Simulation summary

At the DD-RSH-CAM level, orthorhombic ordered Cd₀.₇₅Zn₀.₂₅Se in Amm2, no. 38 shows a theoretical direct band gap of 1.986 eV.